First-principles data

DFT-r2SCAN predicts that an O atom (bonded to 4 In; 2.44 Å from the defect) at two interstitial H from a split H2 (charge 0; as one H on metal and a hydroxyl; the metals nearest to either H are In at 1.9 Å, In at 2.4 Å, Ga at 2.4 Å, In at 2.5 Å and In at 2.9 Å) in amorphous In-Ga oxide (In:Ga = 3:1) (remark: not checked against measurements; a learned potential made the glass; with the core hole its sign may differ) has an initial-state oxygen 1s core-electron binding energy minus its mean value in the film without defects of 0.20 eV and an initial-state O 1s core-level shift (CLS) from the same atom's binding energy in the pristine structure of -0.23 eV. rev-vdW-DF2//r²SCAN+rVV10 predicts that the etch step (*Si)2SiF2 + Cl2(g) → (*Si)SiClF2 + *SiCl (Cl2 breaking the Si-Si back bond; once the site has reacted with 1 F2) on Si(100)-(2×1), with one F on each dimer atom (1.18 nm² cell) (remark: not checked against measurements) has an adsorption energy ΔE_ads of the unreacted species (more negative = more strongly bound) of -0.21 eV and a reaction energy from separated reactants to product at the most favorable site found of -2.57 eV. ωB97X-D3(BJ) gives the transition state of the gas-phase reaction Ru(EtCp)(dmpd) + Si(NH2)4 → Ru(EtCp)(NH2) + Si(NH2)3(CH(C(CH2)(CH3))2) (singlet path, step 1 of 2; second reactant: a molecular model of an amino group; surface modeled: silicon nitride; dmpd: 2,4-dimethylpentadienyl) (remark: another of the model's groups binds in the highest saddle, which may lie too low) a separation of the silicon and carbon atoms between which the reaction forms a bond of 2.54 Å and a Si–C Mayer BO (bond made in the reaction) of 0.33. PBE0-D3(BJ) on r²SCAN+rVV10 geometries predicts that the reaction Si-N + HCl → Si-Cl + H-N of one molecule with one Si-N bond in a-SiCN:H with 21 at.% H (modeled as Si46N32C26H28) (at one 1.71 Å bond picked for a low transition state and as typical, with the attacked Si bonded to 1 H and 3 N, and the leaving N to 1 H and 2 Si at angles of 92° and 131° to the bond) (remark: the glass is a bond-switching model; this glass's gap and easiest reactions may be those of defects; the attacked bond doesn't fully break) has a calculated Eg(Γ) of the product cell of 3.14 eV. r²SCAN+rVV10 gives initially bare hexagonal La2O3(0001), after replacing 3.3 O per nm² by 2 Cl each (1.20 nm² cell) (remark: a rebuilt layer, which a real surface needn't reach) a mean QTAIM (Bader) atomic charge of added Cl bonded to 3 La of -0.74 e and a mean Cl-La bond length for added Cl bonded to 3 La of 2.933 Å. HSE06 ΔSCF on r²SCAN+rVV10 geometries gives an I atom (in H2ISi; bonded to Si) of reacted SiH2I2 (split into FH2ISi (with F from the slab, with no bond to the surface) and I (on Ti)) on fluorinated anatase TiO2(101) bearing F at 5.2 terminal and 5.2 bridging sites per nm² (θ = 0.86 nm⁻²) (remark: not checked against measurements; other products may be lower) an I 3d5/2 BE shift (reference: I attached to Si in SiH2I2 vapor) of -0.47 eV. HSE06 on r²SCAN geometries predicts that an In atom (with a share of the trapped electrons; neighbours O at 2.13, 2.15 and 2.24 Å; nearest metal Zn at 3.20 Å; 1.56 Å from the defect) at an O vacancy (charge 0; the missing O was bonded to 3 In; nearest metals In at 1.6 Å, In at 2.0 Å, In at 2.4 Å, Zn at 3.1 Å and In at 3.5 Å) in a-In-Zn-O (cation ratio In:Zn = 2:1) (remark: such values missed their lab check, which had only other elements; a learned potential made the glass) has a C_Q (e²qQ/h) of ¹¹⁵In of 319 MHz and an EFG tensor asymmetry of 0.38. DFT-r2SCAN predicts that a freestanding 0.71 nm thick membrane with (10-10) surface orientation, made of NTa2 in #164 (8-layer slab, Ta-terminated on both sides, outermost Ta–Ta interlayer spacing 0.89 Å before relaxation, transport along [1-210] at 300 K) (remark: not checked against measurements; magnetic here, unlike the bulk, perhaps spuriously; functionals differ widely on its moments) has a G_ball/W (ΔEF = -0.2 eV) of 6.93 G₀/nm, a G_ball/W (ΔEF = -0.1 eV) of 6.02 G₀/nm, a G_ball/W (ΔEF = +0.1 eV) of 6.81 G₀/nm and a G_ball/W (ΔEF = +0.2 eV) of 7.47 G₀/nm. HSE06-D3(BJ)//r²SCAN+rVV10 gives the etch step F(g) → F (on the site's own Ge), with none of the surface's bonds parted (the first reaction of F• near the Ge-Ge back bond of (*Ge)3GeCl) on Cl-Ge(111) surface with each top Ge atom singly terminated (simulation cell of 1.25 nm²) (remark: not checked against measurements; a state is metallic, and so sensitive to the k-mesh; its electronic state is in doubt) a reaction energy from separated reactants to product of -2.11 eV. HSEsol gives Cu on Zn's site next to Si on Zn's site in wurtzite ZnO in P63mc (in its lowest form at each charge) (remark: not checked against measurements) a lowest principal value of the force dipole tensor at defect charge q = +1, Fermi level at the top of the valence band (positive when it dilates the crystal) of -1.4 eV, a P2 (principal elastic dipole components ordered P1 ≤ P2 ≤ P3, positive = expansive), q = +1, EF = E_VBM of 0.1 eV and a P_max(q = +1, EF = E_VBM), largest eigenvalue of the elastic dipole tensor (positive = expansion) of 2.1 eV. DD-RSH-CAM predicts that interstitial Au in Al4Sb3As in P-43m (an ordered alloy) (remark: a lower state may be missing; spin-orbit coupling matters here, and is left out; less sure for a partly filled d or f shell; a charge may not be stable; this method missed its lab check) has a (1+/0) defect level above the top of the valence band of 1.05 eV, a donor ionization energy (1+/0) of 0.42 eV, an acceptor ionization energy (0/1−) of 1.24 eV and a (0/1−) defect level below the bottom of the conduction band of 0.23 eV. PBE0-D3(BJ)//ωB97X-D3(BJ) gives the gas-phase dissociation PH2(NiPr2) → PH(NiPr2) + H (remark: not checked against measurements) a ΔE_diss(0 K) of 2.94 eV. DFT-r2SCAN gives interstitial C paired with Mo substituting for Ru in Ru in #194 (separated by 3.60 Å, 2 host atoms adjacent to both, 6 Ru around C, 96-site supercell) (remark: not checked against measurements) a pair binding energy (positive when binding is favorable) of 0.043 eV. G0W0@ωB97X-D3(BJ)//ωB97X-D3(BJ) gives gaseous Sn(tBu)(NMe2)2 (name: (tert-butyl)bis(dimethylamido)tin) (remark: not checked against measurements) a binding energy of occupied level 19 counted down from the HOMO, degenerate levels counted once of 16.5 eV, a binding energy of occupied level 20 counted down from the HOMO, degenerate levels counted once of 17.9 eV, a binding energy of occupied level 21 counted down from the HOMO, degenerate levels counted once of 19.7 eV, a binding energy of occupied level 22 counted down from the HOMO, degenerate levels counted once of 20.0 eV, a binding energy of occupied level 23 counted down from the HOMO, degenerate levels counted once of 22.3 eV and a binding energy of occupied level 24 counted down from the HOMO, degenerate levels counted once of 22.6 eV. LAK ΔSCF on r²SCAN geometries gives a Zn atom (neighbours O at 1.89, 1.91 and 1.99 Å; H at 1.81 Å; nearest metal Ga at 2.96 Å; 1.8 Å from the defect) at an O vacancy holding one H (charge +1; as H on metal; the missing O was bonded to 2 In and 2 Zn; nearest metals Zn at 2.0 Å, In at 2.1 Å, In at 2.4 Å, Zn at 2.5 Å and Zn at 3.5 Å) in In-Ga-Zn oxide (amorphous, 2:1:3 metal atomic ratio) (remark: not checked against measurements; a learned potential made the glass; without the cell's charged background, about 0.2 eV higher per unit of positive charge) a Zn 2p core-level binding energy shift relative to the Zn average in the defect-free film of 0.53 eV. RPBE//r²SCAN+rVV10 predicts that the reaction Ga-N-H* + TiCl4 → Ga-N-TiCl3* + HCl (next cycle's ligand exchange; following N-H* + GaMe3 → N-GaMe2* + CH4 and then N-GaMe2* + NH3 → N-GaMe(NH2)* + CH4 and then N-GaMe(NH2)* + NH3 → N-Ga(NH2)2* + CH4; the grafted Ga is bonded to one N and one NH2 of the surface) on NH2/NH-terminated β-Si3N4(0001) (6.0 and 6.0 nm⁻², respectively) (in-plane supercell area of 1.50 nm²) (remark: r2SCAN+rVV10 missed its lab check on barriers; a higher saddle may lie on the way) has a transition-state energy above the adsorbed reactants of 0.88 eV, a saddle-point energy relative to the reactant asymptote of -0.01 eV and a ΔE‡_rev (adsorbed products → TS) of 0.17 eV.